Computed values

Within DFT-LDA, an R-type WS2 homobilayer with AbA AbA stacking (under a vertical pressure of 4 GPa, sites lettered from the bottom, anions in capitals) (remark: not checked against measurements) is found to have an enthalpy relative to AbA BcB stacking of 202.96 meV per unit cell and a spacing of the atomic planes bounding the van der Waals gap of 3.261 Å.
Within HSE06-D3(BJ) on r²SCAN+rVV10 geometries, a parallel bilayer of H-MoTe2 midway between AbA BcB and AbA CaC stacking (under a vertical pressure of 0.5 GPa, sites lettered from the bottom, anions in capitals) (remark: not checked against measurements; sensitive to the layer spacing, which this method didn't relax) is found to have an enthalpy relative to AbA BcB stacking of 47.56 meV per unit cell.
a parallel bilayer of MoSe2 with its upper layer shifted 1/6 of the cell's long diagonal from AbA AbA stacking (under a vertical pressure of 8 GPa, sites lettered from the bottom, anions in capitals, AbA BcB is at 1/3) was studied in r²SCAN+rVV10 (remark: not checked against measurements), where its enthalpy relative to AbA BcB stacking equals 198.55 meV per unit cell, its spacing of the atomic planes bounding the van der Waals gap equals 3.023 Å and its electrostatic potential jump from the vacuum below to the vacuum above equals -27.4 mV.
a parallel bilayer of WSe2 midway between AbA BcB and AbA CaC stacking (under a vertical pressure of 2 GPa, sites lettered from the bottom, anions in capitals) was studied in rev-vdW-DF2 (remark: not checked against measurements; sensitive to the choice of valence shells), where its enthalpy relative to AbA BcB stacking equals 29.48 meV per unit cell and its spacing of the atomic planes bounding the van der Waals gap equals 3.084 Å.
Within optB86b-vdW, a parallel bilayer of MoS2 in AbA AbA stacking (under a vertical pressure of 1 GPa, sites lettered from the bottom, anions in capitals) (remark: not checked against measurements; sensitive to the choice of valence shells) is found to have an enthalpy relative to AbA BcB stacking of 100.89 meV per unit cell and a spacing of the atomic planes bounding the van der Waals gap of 3.508 Å.